trigonal SnSiC2 (P3m1, no. 156) / DFT (PBE) / length of lattice vector a 3.347 Å / c lattice constant 11.03 Å / crystallographic density D_x 5.302 g cm⁻³ / mean nearest-neighbour distance 1.987 Å / shortest interatomic distance 1.872 Å
monoclinic HfZr2TiSi4 (Pm, no. 6) / DFT-LDA (remark: doubtful: it includes the strain energy of another functional's geometry) / formation energy per atom -0.9 eV per atom
monoclinic RuCoNi2Si8 (P2/m, no. 10) / DFT (PBE) / near-Fermi-level density of states (DOS, window half-width ≈ 0.4 eV) 0.283 states/eV per atom
(001)-oriented beta-ruthenium tetraphosphide surface (P-1, no. 2), 18.6 Å film / DFT (PBEsol) / E_vac − E_CBM 4.7 eV
rhombohedral BiSbI6 (R3, no. 146), two-dimensional (2D) nanosheet, 2 layers / PBE+D3(BJ) / E_vac − E_VBM 6.1 eV
Sn3SiO8 (Cmmm), neutral Sn vacancy (site 1 of 2), 24-atom cell / DFT (PBEsol) (remark: doubtful: the moment doesn't fit the electron count, so bands are partly filled on this k-mesh) / total magnetic moment per cell 2.392 μ_B / max. atomic spin moment m_s 0.595 μ_B
(110)-oriented cubic LiCrRu2 surface (Fm-3m, no. 225), 8.2 Å film / r2SCAN meta-GGA (remark: doubtful: it includes the strain energy of another functional's geometry) / surface energy 2.4 J/m2
monoclinic GeSi2O6 (C2, no. 5) / HSE06@PBE / calculated width of the largest electronic gap close to E_F 6.695 eV / calculated ε(lowest unoccupied) − ε(highest occupied) 6.695 eV
monoclinic SnSSe (Pm, no. 6) / GLLB-SC / harmonic mean of the directional hole effective masses 0.538 m0
double perovskite barium magnesium rhenium oxide / WC (remark: doubtful) / near-Fermi-level density of states (DOS, window half-width ≈ 0.4 eV) 0.386 states/eV per atom / spin polarization near the Fermi level 18.31 %
(11-20)-oriented ferroelectric LN surface, 10.4 Å film / HSE06@PBE / E_vac − E_VBM 7.9 eV
rhombohedral BiSbSeTe2 (R3m, no. 160), two-dimensional (2D) nanosheet, 2 layers / PET-MAD-S 1.6+D3(BJ) (machine-learned potential) / cleavage energy 0.4 J/m2